DFT results

| Crystal | Space group | System | Method | Remark | Result |
|---|---|---|---|---|---|
| (11-20)-oriented In4PAsSb2 surface | No. 156 | 4.4 Å thin film | HSE06 | - | electron affinity 3.36 eV |
| Pd6AgZn2 | No. 69 | - | r2SCAN | - | lattice parameter a 4.089 Å; b-axis lattice constant 10.66 Å; cell length c 12.26 Å; calculated density 10.91 g/cm³; average nearest-neighbor distance 2.653 Å; closest atom–atom distance 2.643 Å |
| TaWSe3Te | No. 156 | neutral Te on the W site (Te(W)) (next to 6 Se), supercell of 36 atoms | OFR2 | doubtful: the cells may differ in a second way, such as a distortion that only some of them made, so their differences needn't come from the stated change | density of states within about 0.4 eV of the Fermi energy 0.428 states/eV per atom |
| Sc8C5 | No. 12 | neutral C vacancy (V(C)) (site 2 of 3), 26-atom cell, Sc-rich growth conditions | r2SCAN | - | ΔE_f 0.36 eV |